Simulation summary

Crystal & System & Method & Remark & Binding energy of the Pt 4f7/2 photoemission line (zero at the Fermi level, calibrated using one measured line) [eV] & Pt 4f7/2 core-level shift with respect to the substrate line [eV] \\
\hline
uncovered (111) face of platinum & surface Pt atom (bonded to 9 Pt, and to Hf of the adsorbate; 0.1 Å above the adsorbate-free surface's top heavy atom; one of 2 alike) beside intact adsorbed Hf(NMe2)4, 0.94 nm⁻² coverage & PBEsol ΔSCF on r²SCAN+rVV10 geometries & its lab check passed, but had no case like this & 70.96 & -0.11 \\